Computed values

[r²SCAN+D4] B1 MgO, [110], [001] shear strain component = +3%: strain energy per atom = 4.112 meV atom⁻¹, shear component of the stress tensor = 4.804 GPa